DFT results

Calculations on Fe5Al4Si in P4/mmm with DFT-r2SCAN yield a free-carrier plasma frequency of 2.94 eV, a root mean square (RMS) electron velocity on the Fermi surface of 3.25 ×10⁵ m/s, a ρ0λ product of 19.8 ×10⁻¹⁶ Ω m², a minimum plasma energy ħω_p of 2.34 eV, a Drude plasma energy (maximum over directions) of 3.20 eV and a ρλ along the most favorable axis of 15.9 ×10⁻¹⁶ Ω m².